When LiNbO3 (R3c, #161) (LiNbO3-type, uniaxial tension along [2-1-13], other stress components relaxed) is calculated with r2SCAN, the Young's modulus E in the linear elastic regime is 185 GPa.

When gaseous HfCp2 (name: bis(cyclopentadienyl)hafnium) is calculated with PBE0-D3(BJ)//ωB97X-D3(BJ) (remark: not checked against measurements; more diffuse functions might bind the anion more), the VDE of the anion is 0.26 eV.

We ran B3LYP-D4/C-PCM on the aqueous cleavage of the Si-O bond of Si(CH3)(OH)2-OSiH3 (a cluster model of a low-k organosilicate) by OH⁻ (3 further explicit waters, etchant at 1 mol/L, associative path) (remark: this method missed its lab check) and found that its Gibbs free energy increase at 25 °C between the two points that define the ωB97M-V barrier is 77.8 kJ/mol.

When the vacancy–silicon complex (V_{Ga}–Si_{Ga}) in InGaZnO4 (P2/m, #10) (Ga and Zn ordered in rows, charge -1, spin 1/2, about C1 symmetry, nucleus: Ga with 5 O at 1.85 to 2.20 Å, 1.89 Å from the atom with the most spin) is calculated with r²SCAN on HSE06 geometries (remark: this charge is never the stable one; the isotropic part lacks core polarization; in a test radical the isotropic part was over 25% off the all-electron value), the A_iso(⁶⁹Ga) is -85.1 MHz and the axial hyperfine coupling constant b of ⁶⁹Ga (with A∥ = a + 2b) is -0.96 MHz.

We ran HSE06 on r²SCAN geometries on a Zn atom (neighbours O at 1.82, 1.84 and 1.99 Å; nearest metal Ga at 2.78 Å; 2.66 Å from the defect) at an O vacancy (charge +2; the missing O was bonded to 1 Ga and 2 Zn; nearest metals Zn at 2.4 Å, Ga at 2.5 Å, Zn at 2.7 Å, Zn at 3.0 Å and Zn at 3.4 Å) in a-In–Ga–Zn–O with cation ratio In:Ga:Zn = 5:1:3 (remark: such values missed their lab check; a learned potential made the glass; includes a lasting rearrangement of the glass) and found that its C_Q (e²qQ/h) of ⁶⁷Zn is 50.7 MHz and its asymmetry parameter of the nuclear quadrupole interaction is 0.88.

We ran LDA on calcium and zirconium co-doped AlN, hexagonal BN-like polymorph with planarity enforced, 16.7% and 16.7% of cation sites respectively (fully relaxed, single Al32Ca8Zr8N48 SQS) (remark: not checked against measurements) and found that its energy relative to the wurtzite phase is 113.4 meV per formula unit.

We ran optB88-vdW//rev-vdW-DF2 on RhH adsorbed on the Rh(111) surface (remark: the same calculation in rev-vdW-DF2 missed its lab check) and found that its formation energy using bulk rhodium and the gas-phase H2 molecule as references is 0.95 eV.

We ran rev-vdW-DF2//r²SCAN+rVV10 on the reaction O-H* + (O)2Al(OiPr)* → (O)3Al* + iPrOH (later ligand exchange; following O-H* + AlMe2(OiPr) → O-AlMe(OiPr)* + CH4 and then O-H* + O-AlMe(OiPr)* → (O)2Al(OiPr)* + CH4; the grafted Al is bonded to two O, one OH and one Si of the surface) on amorphous SiO2 with 4.1 OH per nm² (1.45 nm² cell) (remark: r2SCAN+rVV10 missed its lab check on barriers; one patch of a glass that a learned potential made) and found that its activation energy is 0.39 eV, its energy barrier of the reverse surface reaction, from adsorbed products is 0.22 eV and its overall reaction barrier, maximum energy rise from any state to a subsequent state, including product desorption is 2.29 eV.

When w-GaN:In with In at 33.3% of cation sites ((0001) thin film, in-plane biaxial strain +1%, one Ga32In16N48 quasirandom supercell, homogeneous ferroelectric switching along the path through the planar h-BN-like configuration) is calculated with LDA (remark: not checked against measurements), the ferroelectric switching barrier is 475.4 meV per formula unit, the energy of the switched state relative to the initial state, with the dopant sites unchanged is 0.1 meV per formula unit and the ferroelectric polarization P_s along c, half of the total reversal 2P_s is 122.4 μC/cm2.

When c-[C(C(C)(CH2))CCHC(CH3)(O)CHCH]* → c-[C(C(C)(CH2))CCC(CH3)(O)CHCH]* + H* on Ru(10-11) is calculated with r²SCAN+rVV10//rev-vdW-DF2 (remark: the same calculation in rev-vdW-DF2 missed its lab check), the activation barrier relative to the adsorbed reactant is 0.64 eV.

When a single gas-phase pair of neutral F and Pb atoms (lowest electronic state found, relative to the separated-atom limit) is calculated with scalar-relativistic MP2 (remark: not checked against measurements; lacks spin-orbit coupling, which matters here), the interatomic potential energy U(r) at r = 0.9 Å is 143.5 eV, the interatomic potential energy U(r) at r = 1 Å is 89.73 eV, the interatomic potential energy U(r) at r = 1.1 Å is 55.41 eV, the interatomic potential energy U(r) at r = 1.2 Å is 32.36 eV, the interatomic potential energy U(r) at r = 1.3 Å is 17.68 eV and the interatomic potential energy U(r) at r = 1.4 Å is 8.450 eV.

We ran ωB97M-V/SMD//B3LYP-D4 on INT2 for Ge–Si cleavage by HF in the SiGe cluster model GeH(OH)2-SiH3 in aqueous solution (3 further explicit waters, etchant at 1 mol/L, associative path; at this point: with the bond broken and a new group on the center) and found that its central Ge atomic charge (IAO) is 1.57 e, its IAO-derived partial atomic charge on the Si being displaced is -0.19 e and its Wiberg bond index of the newly formed Ge–F bond is 0.61.

We ran r²SCAN+rVV10//rev-vdW-DF2 on the reaction 5/9 Al3Sc(s) + Al(CH3)2Cl(g) → 2/3 Al4C3(s) + 1/3 ScCl3(s) + 2/9 ScH2(s) + 25/9 H2(g) (remark: this method missed its lab check, putting depositions too far uphill) and found that its reaction energy (electronic) is -0.77 eV, its reaction Gibbs energy at 200 °C with all gaseous species at partial pressures of 1 bar is -1.71 eV, its reaction Gibbs energy at 300 °C with all gaseous species at partial pressures of 1 bar is -1.79 eV and its reaction Gibbs energy at 400 °C with all gaseous species at partial pressures of 1 bar is -1.89 eV.

We ran HSE06 on r²SCAN geometries on an O atom (neighbours Zn at 1.96 Å (which has 4 O), Zn at 2.04 Å (5 O), In at 2.07 Å (5 O), Zn at 2.08 Å (4 O); 2.49 Å from the defect) at interstitial H (charge -1; as H on metal; nearest metals Ga at 1.5 Å, Ga at 2.3 Å, Zn at 2.5 Å, Zn at 3.0 Å and Ga at 3.1 Å) in amorphous In-Ga-Zn oxide (In:Ga:Zn = 1:1:4) (remark: such values missed their lab check; a learned potential made the glass; usually not the lowest form at this charge) and found that its oxygen-17 quadrupolar coupling C_Q is 3.99 MHz and its asymmetry parameter of the nuclear quadrupole interaction is 0.57.

When the surface reaction MoI4(ads) + SiH3(ads) → MoI3(ads) + SiH3I(ads) on Si-terminated Mo3Si(110) is calculated with r²SCAN+rVV10//rev-vdW-DF2 (remark: this method puts whole depositions too far uphill), the reaction energy with each species adsorbed separately is -0.63 eV.

When lone Y atom on a substrate-free h-BN monolayer having a single vacancy at an B site (adsorbed state, 71-atom supercell of the sheet) is calculated with r²SCAN+rVV10, the HOMO energy relative to the vacuum level on the atom's side is -4.90 eV and the LUMO level, with the atom-side vacuum level as zero is -1.57 eV.

We ran HSE06 + one-dimensional multiphonon theory on the hydrogen–phosphorus complex (H_{i}–P_{Si}) in beta-Si3N4 (P6_3/m, #176) (μ_tot(q = -1) = 1 μB, μ_tot(q = -2) = 0 μB) (remark: it has rearranged away from the named sites; one charge is never the lowest (negative U); from an extrapolated curve; other routes probably dominate; such values missed their lab check badly, and real capture can be far faster) and found that its direct MPE hole capture cross section at room temperature (initial charge -2) is 1.3e-24 cm², its direct MPE hole capture cross section at 450 K (initial charge -2) is 6.2e-24 cm², its hole trapping coefficient at room temperature via direct multiphonon emission, trap charge state -2 prior to capture is 1.5e-17 cm³/s and its E_a(σ_p) near 300 K, q = -2 before capture is 0.07 eV.

We ran CCSD(T)//ωB97X-D3(BJ) on the gas-phase dissociative electron attachment e⁻ + Te(NMe2)2 → Te(NMe2) + NMe2⁻ (remark: not checked against measurements) and found that its E_th (thermochemical, 0 K) is 1.34 eV.

When a Zn atom (with a share of the trapped electrons; neighbours O at 1.92, 1.99 and 2.13 Å; nearest metal Zn at 2.39 Å; 1.83 Å from the defect) at an O vacancy holding one H (charge -1; as H on metal; the missing O was bonded to 1 In and 3 Zn; nearest metals Zn at 1.5 Å, Zn at 1.7 Å, Zn at 1.8 Å, Zn at 2.6 Å and Zn at 2.9 Å) in amorphous In-Zn oxide (In:Zn = 1:3) is calculated with r2SCAN (remark: not checked against measurements; a learned potential made the glass; metals trap two of the electrons, and in HSE06 such forms are almost never as stable as charge +1; without the cell's charged background, about 0.2 eV higher per unit of positive charge; with the core hole its sign may differ), the initial-state Zn 1s binding energy relative to the average for zinc in the defect-free film is 0.77 eV and the Zn 1s binding energy shift without final-state effects, relative to the same atom in the absence of the defect is 0.88 eV.

When an yttrium-on-germanium substitution in cristobalite-like GeSe2 (I-42d, #122) is calculated with r²SCAN+rVV10, the QTAIM charge of the Y atom with the defect in the +1 charge state is 1.93 e and the QTAIM charge of the Y atom with the defect in the -1 charge state is 1.90 e.

We ran r²SCAN-D4//ωB97X-D3(BJ) on the gas-phase dissociative ionization e⁻ + Ge(NMe2) → Ge⁺ + NMe2 + 2 e⁻ (remark: not checked against measurements) and found that its E_th (thermochemical, 0 K) is 11.08 eV.

When an isolated Nb atom on a single MoS2 layer is calculated with HSE06//r²SCAN+rVV10 (remark: the same calculation in r2SCAN+rVV10 missed its lab check on barriers), the adatom migration barrier for hopping in the most favourable direction is 0.750 eV.

We ran ωB97M-V//ωB97X-D3(BJ) on the gas-phase dissociation ZnCp2⁺ → ZnCp⁺ + Cp (remark: not checked against measurements) and found that its E_diss at 0 K is 2.50 eV.

When gaseous YCp2(CF3) is calculated with PBE0-D3(BJ), the permanent dipole moment is 2.95 D, the HOMO energy level is -6.94 eV, the calculated energy difference between the LUMO and the HOMO is 5.57 eV, the zero point energy is 471.4 kJ/mol, the S⦵(298 K) is 517 J/(mol K) and the harmonic wavenumber of the most intense infrared absorption is 802 cm-1.

When W2NiB2 (Immm) (r2SCAN structure, axes a < b < c) is calculated with r2SCAN, the areal ballistic conductance for transport normal to the (111) plane is 0.432 ×10¹⁵ S/m².

When tricarbonyl(1,3-cyclohexadiene)ruthenium adsorbed on bare Co(0001) (molecular adsorbate, areal density 1.19 nm⁻²) is calculated with r²SCAN+rVV10, the deformation energy of the surface is 0.49 eV, the adsorbate deformation energy is 3.03 eV, the E_int between the deformed adsorbate and surface is -6.33 eV and the non-local van der Waals contribution to the adsorption energy is -1.06 eV.

When F adlayer on the Si-terminated CoSi2(111) surface (simulation cell of 1.12 nm² in the surface plane) is calculated with RPBE//rev-vdW-DF2 (remark: not checked against measurements; the surface itself rearranges; the thin slab's top layer has slid), the mean energy of formation per adsorbate from F2(g) at 8.1 per nm² is -3.74 eV.

We ran a collision-limit estimate on ωB97M(2)//PBE0-D3(BJ) on the gas-phase reaction Cu(hfac)2(py) → Cu(hfac)2 + pyridine (hfac: hexafluoroacetylacetonato, py: pyridine) (remark: not checked against measurements) and found that its upper-bound log10 k(p→∞) at 200 °C, with k in s⁻¹ is 9.3, its upper-bound log10 k(p→∞) at 300 °C, with k in s⁻¹ is 10.8 and its upper-bound log10 k(p→∞) at 400 °C, with k in s⁻¹ is 11.9.

We ran LDA on Hf0.5Zr0.5O2 (polar orthorhombic Pca2₁) doped with Co on 3.12% of the cation sublattice and charge-balanced by vacancies on 1.56% of O sites (σ = 0, one Zr16Hf15CoO63 SQS supercell, coherent polarization reversal with polar/spacer layer exchange) (remark: the same calculation in r2SCAN+rVV10 missed its lab check; real films switch at far lower fields) and found that its E_c,int from the path's maximum slope, forward direction is 11.2 MV/cm and its backward-switching intrinsic E_c, from the steepest gradient of the energy–polarization path is 9.7 MV/cm.

We ran PBEsol on rescaled r²SCAN geometries on a free-standing 0.62 nm thick (111) film of Cu (Fm-3m) (3 atomic layers, with 9 F atoms/nm² adsorbed in an ordered layer on the top face) and found that its Fermi-level DOS normalized per conductor atom is 0.306 states/(eV atom).

We ran ωB97M-V//ωB97X-D3(BJ) on the gas-phase oxidative addition Pt(acac)2 + Si2H6 → Pt(SiH3)2(acac)2 (acac: acetylacetonate) (remark: this method missed its lab check on transition metals' reaction enthalpies) and found that its ΔH_rxn at 298 K is -89.8 kJ/mol, its Gibbs free energy of the products relative to the reactants at 100 °C and 1 bar is -32.9 kJ/mol, its Gibbs free energy of the products relative to the reactants at 200 °C and 1 bar is -16.9 kJ/mol, its Gibbs free energy of the products relative to the reactants at 300 °C and 1 bar is -0.9 kJ/mol and its Gibbs free energy of the products relative to the reactants at 400 °C and 1 bar is 15.0 kJ/mol.

We ran r²SCAN+rVV10 on Be_Hf at the 180° domain wall on (010) in polar orthorhombic Hf0.5Zr0.5O2 (space group Pca2_1) (Pbca-type DW (tetragonal-mode reversal, no polar-layer shift), alternating (001) cation planes, charge state -2, defect site (0, 0, 0) of the nonpolar parent, 53 Å² of DW per defect, DW migration with O crossing the cation plane) (remark: not checked against measurements) and found that its domain-wall motion barrier without the defect, for the same wall area is 0.743 eV.